Computed values

Q: What does PBEsol ΔSCF on r2SCAN+rVV10 geometries give for a C atom (bonded to H, 2 C and Co; one of 5 alike) of intact adsorbed CoCp(CO)2 on bare NiAl (110) substrate (at a coverage of 1.08/nm²) (remark: not checked against measurements)?
A: The core-level C 1s binding-energy shift (relative to C bonded to H, 2 C and Co in gaseous CoCp(CO)2, after adding the adsorbate-free surface's work function) is -1.73 eV.

Q: What does PBEsol ΔSCF on r2SCAN+rVV10 geometries give for a C atom (bonded to 3 H and N; one of 3 alike) of intact adsorbed AlH3(NMe3) on Ru(0001), with a quarter layer of O in hcp hollows (2×2) (coverage 0.99 per nm²) (remark: not checked against measurements; at best metastable, as a reacted form is lower; the hole is probably overscreened in this small cell)?
A: The core-level C 1s binding-energy shift (relative to C bonded to 3 H and N in gaseous AlH3(NMe3), after adding the adsorbate-free surface's work function) is -1.12 eV.

Q: What does r2SCAN ΔSCF on r2SCAN+rVV10 geometries give for a C atom (bonded to H and 2 C, and to Ru of the surface; one of 2 alike) of intact adsorbed thiophene on bare RuAl (110) substrate (at a coverage of 1.00/nm²) (remark: not checked against measurements; at best metastable, as a reacted form is lower)?
A: The core-level C 1s binding-energy shift (relative to C bonded to H and 2 C in gaseous thiophene, after adding the adsorbate-free surface's work function) is -1.58 eV, the initial-state part of the C 1s shift (relative to C bonded to H and 2 C in gaseous thiophene, after adding the adsorbate-free surface's work function) is 1.40 eV and the final-state (screening) part of the C 1s shift (relative to C bonded to H and 2 C in gaseous thiophene, after adding the adsorbate-free surface's work function) is -2.98 eV.

Task: estimate the r2SCAN ΔSCF on r2SCAN+rVV10 geometries result for a C atom (bonded to 3 H and C) of intact adsorbed EtCOOH on clean C54-TiSi₂(001) (at a coverage of 0.64/nm²) (remark: not checked against measurements; the thin slab distorts; the surface is metastable, as it has a lower form; a bond of the surface opens).
Answer: core-level C 1s binding-energy shift (relative to C bonded to 3 H and C in gaseous EtCOOH, after adding the adsorbate-free surface's work function) -1.78 eV, initial-state part of the C 1s shift (relative to C bonded to 3 H and C in gaseous EtCOOH, after adding the adsorbate-free surface's work function) 0.31 eV and final-state (screening) part of the C 1s shift (relative to C bonded to 3 H and C in gaseous EtCOOH, after adding the adsorbate-free surface's work function) -2.09 eV

Q: What does PBEsol ΔSCF on r2SCAN+rVV10 geometries give for a C atom (in C3H9Si; bonded to 3 H and Si; one of 3 alike) of the adsorbed product of the step N-H* + SiMe3(NMe2) → N-SiMe3* + HNMe2 on GaN(10-10) with coadsorbed NH₂ and H, one on each first-layer Ga and N atom, respectively (at a coverage of 1.01/nm²) (remark: not checked against measurements; the product may have lower forms)?
A: The core-level C 1s binding-energy shift (relative to C bonded to 3 H and Si in gaseous SiMe3(NMe2)) is -1.50 eV.

Q: What does RPBE ΔSCF on r2SCAN+rVV10 geometries give for a C atom (bonded to 3 H and C) of intact adsorbed MeCHO on O-covered Mo(110) (0.50 ML, threefold sites, 2×1) (at a coverage of 0.89/nm²) (remark: not checked against measurements)?
A: The core-level C 1s binding-energy shift (relative to C bonded to 3 H and C in gaseous MeCHO, after adding the adsorbate-free surface's work function) is -2.22 eV.

Task: estimate the HSE06 ΔSCF on r2SCAN+rVV10 geometries result for a C atom (bonded to 3 H and C; one of 2 alike) of intact adsorbed AlMe2(OiPr) on OH-terminated amorphous Al₂O₃ (7.2 OH nm⁻²) (at a coverage of 0.90/nm²) (remark: not checked against measurements; one small patch, and a learned potential made the glass; the surface is metastable, as it has a lower form; a bond of the surface opens).
Answer: core-level C 1s binding-energy shift (relative to C bonded to 3 H and C in gaseous AlMe2(OiPr)) -0.39 eV

Q: What does r2SCAN ΔSCF on r2SCAN+rVV10 geometries give for a C atom (in C4H10Al; bonded to 2 H, C and Al; one of 2 alike) of reacted AlEt3 (split into C4H10Al (on O) and C2H5 (on Si)) on amorphous SiO2 with 4.1 OH per nm² (coverage 0.69 per nm²) (remark: not checked against measurements; one small patch, and a learned potential made the glass; the surface is metastable, as it has a lower form; other products may be lower)?
A: The core-level C 1s binding-energy shift (relative to C bonded to 2 H, C and Al in gaseous AlEt3) is -0.10 eV, the initial-state part of the C 1s shift (relative to C bonded to 2 H, C and Al in gaseous AlEt3) is 0.50 eV and the final-state (screening) part of the C 1s shift (relative to C bonded to 2 H, C and Al in gaseous AlEt3) is -0.60 eV.